When a potassium-on-carbon substitution in zinc-blende carborundum (charge state +3, free-carrier scattering neglected, defect concentration 1 × 10²⁰ cm⁻³) is calculated with PBEsol (partly with r2SCAN force constants) + T-matrix and Boltzmann transport (remark: the same calculation in r2SCAN missed its lab check on dopants that give free carriers; the defect's scattering is probably a little low; may not be converged in the phonon mesh; from a small supercell, whose images affect the defect strongly), the kL (T = 200 K) is 249 W m-1 K-1, the kL (T = 400 K) is 152 W m-1 K-1 and the kL (T = 600 K) is 112 W m-1 K-1.
When a boron-on-gallium substitution in monoclinic gallia (B shifted from the tet. Ga position on relaxation, uncharged, defect conc. 1E20 cm-3) is calculated with HSE06 (partly with r2SCAN force constants) + T-matrix and Boltzmann transport (remark: the same calculation in r2SCAN missed its lab check), the average phonon-defect relaxation rate 1/τ at 1.5 THz, force-constant change only is 1.7 ns⁻¹, the average phonon-defect relaxation rate 1/τ at 2 THz, force-constant change only is 5.7 ns⁻¹, the average phonon-defect relaxation rate 1/τ at 3 THz, force-constant change only is 32 ns⁻¹, the average phonon-defect relaxation rate 1/τ at 4 THz, force-constant change only is 66 ns⁻¹ and the average phonon-defect relaxation rate 1/τ at 6 THz, force-constant change only is 78 ns⁻¹.
When a C atom (in C2H7HfO2S; bonded to 3 H and O; one of 2 alike) of the adsorbed product of the step O-Hf(OMe)3* + H2S → O-Hf(OMe)2(SH)* + MeOH (earlier: Hf(OMe)4 monomer binds at O-H and loses OMe as MeOH) on hydroxylated α-cristobalite SiO2(101) (single silanols, 4.9 OH/nm²) (adsorbed at an areal density of 0.61/nm²) is calculated with r2SCAN+rVV10 (remark: the product may have lower forms), the d(C–H) is 1.09 Å, the d(C–O) is 1.42 Å and the height relative to the topmost heavy atom of the surface before adsorption is 1.3 Å.
When RuO4 on O-capped TiN(111), one full O layer on the next layer's N sites (molecularly adsorbed at 1.08 per nm²) is calculated with vdW-DF2 (remark: an idealized termination; a bond of the surface opens), the shortest O-Ti bond length between adsorbate and surface is 1.76 Å.
When gaseous GaH(NH2) (name: amidohydridogallium) is calculated with CCSD(T)//ωB97X-D3(BJ) (remark: not checked against measurements), the vertical ionisation energy (VIE) is 7.96 eV, the adiabatic ionization energy is 6.81 eV, the E(neutral) − E(anion) with both at the neutral equilibrium geometry is 0.80 eV, the EA (adiabatic) is 1.22 eV and the anion vertical electron detachment energy (VEDE) is 1.58 eV.
When an In atom (neighbours O at 2.09, 2.10, 2.13 and 2.18 Å; nearest metal In at 3.04 Å; 2.18 Å from the defect) at an O vacancy (charge +1; the missing O was bonded to 4 In; nearest metals In at 2.2 Å, In at 2.3 Å, In at 2.5 Å, In at 2.5 Å and Ga at 3.5 Å) in amorphous InGaZnO4 of low density (5.53 g/cm³) is calculated with HSE06 on r2SCAN geometries (remark: a learned potential made the glass; this form is never the stable one in HSE06), the integrated s spin density within the atom's PAW sphere is 0.066 electrons, the p-electron spin moment of the atom within its PAW sphere is 0.028 electrons and the d-projected spin population within the atomic PAW sphere is 0.009 electrons.
When the gas-phase dissociation InMe2 → InMe + CH3 is calculated with CCSD(T)//ωB97X-D3(BJ) (remark: not checked against measurements), the energy required to break the bond at T = 0 K is 1.02 eV.
We ran B2GP-PLYP-D3(BJ)//ωB97X-D3(BJ) on the gas-phase dissociative ionization e⁻ + SiMe3(vinyl) → SiMe2(vinyl)⁺ + CH3 + 2 e⁻ (remark: not checked against measurements) and found that its 0 K thermochemical limit for the reaction is 9.85 eV.
When Al on Zn's site in wurtzite ZnO (P63mc) (charge +1, no free-carrier scattering, averaged over directions) is calculated with r2SCAN + T-matrix and Boltzmann transport (remark: this method missed its lab check on dopants that give free carriers; the defect's scattering is probably a little low), the lattice thermal conductivity κL (300 K, 1e17 defects/cm³) is 48.1 W m-1 K-1, the κph (T = 300 K, n_def = 1 × 10¹⁸ cm⁻³) is 48.0 W m-1 K-1, the lattice thermal conductivity κl (300 K, 1e19 defects/cm³) is 47.0 W m-1 K-1, the lattice thermal conductivity κL (300 K, 1e20 defects/cm³) is 39.8 W m-1 K-1 and the κ_lat(300 K) at a defect concentration of 1×10²¹ cm⁻³ is 20.2 W m-1 K-1.
When layer-doped t-ZrO2 (P42/nmc, Y cation fraction 12.5%, adjacent cation planes parallel to the polar phase's ac plane filled in succession, charge compensated by vacancies on 3.12% of the O sublattice) (Zr28Y4O62 supercell, zero stress) is calculated with r2SCAN+rVV10 (remark: the tetragonal cell is distorted, and is tetragonal only on average), the ε∞ (mean) is 4.93.
We ran PBEsol on r2SCAN+rVV10 geometries on a (111) superlattice of rock-salt SrO and BaO (2 and 1 cation planes in turn, stress-free, space group P-3m1, pseudocubic axes a ≤ b ≤ c) (remark: not checked against measurements) and found that its mean Born effective charge Z*aa of Sr is 2.48 e, its average Born effective charge of Sr along the b axis is 2.48 e, its avg. Sr Born effective charge (BEC, cc component) is 2.48 e, its mean Born effective charge Z*aa of Ba is 2.73 e, its average Born effective charge of Ba along the b axis is 2.73 e and its avg. Ba Born effective charge (BEC, cc component) is 2.73 e.
We ran r²SCAN on an In atom (neighbours O at 2.09, 2.14, 2.14, 2.18, 2.34 and 2.48 Å; nearest metal Zn at 2.98 Å) in amorphous InZnO_x (In/Zn = 1/1) (sample 2, generated by quenching, no defect introduced) (remark: not checked against measurements; a learned potential made the glass) and found that its In 1s BE shift (initial state only) vs. mean In BE of the defect-free film is -0.25 eV.
We ran r2SCAN+rVV10 on one Cu atom on free-standing monolayer 1H-MoS2 with two S vacancies, one in each face and as close as they can be, at 4% biaxial tension (at the transition state for passing through) and found that its absolute out-of-plane displacement from the sheet mid-plane is 0.00 Å, its atoms-in-molecules (AIM) charge on Cu is -0.48 e, its m_Hirshfeld(Cu) is 0.01 μB, its total magnetisation is 1 μB, its shortest Cu–Mo interatomic distance is 2.27 Å and its deformation energy of the sheet is 1.54 eV.
When CaRh2Ge2 (I4/mmm, No. 139) ((100) surface orientation, in-plane transport direction orthogonal to [010], no grain boundaries, purely diffuse surface scattering) is calculated with r2SCAN + a Boltzmann size-effect model (remark: not checked against measurements; its bulk resistivity comes from a calculation that missed its lab check), the resistivity at 295 K for a film thickness of 5 nm is 18.1 micro-ohm cm, the resistivity at 295 K for a film thickness of 10 nm is 13.9 micro-ohm cm and the resistivity at 295 K for a film thickness of 20 nm is 11.4 micro-ohm cm.
When an isolated O⁰–Ir⁰ atom pair (lowest state found, referenced to the free atoms) is calculated with scalar-relativistic MP2 (remark: not checked against measurements; lacks spin-orbit coupling, which matters here), the interatomic potential energy U(r) at r = 1.4 Å is -2.396 eV and the interatomic potential energy U(r) at r = 1.5 Å is -4.544 eV.
When single missing O atom in a stack of amorphous Al2O3 between two Mo(110) electrodes (amorphous Al2O3 region, 7.3 Å away from the last atomic plane of the electrode at interface 2, bonded to 3×Al, 8.9×10¹³ cm⁻²) is calculated with r²SCAN (remark: one site in one model; not checked against measurements), the formation energy at the metal gate Fermi level, chemical potential from O2 molecules is 6.14 eV, the reaction energy for O scavenging from this site by the electrode, interstitial incorporation in its interior (negative = exothermic) is 5.39 eV and the reaction energy for moving this site's oxygen atom to the nearer interface (negative = exothermic) is 2.25 eV.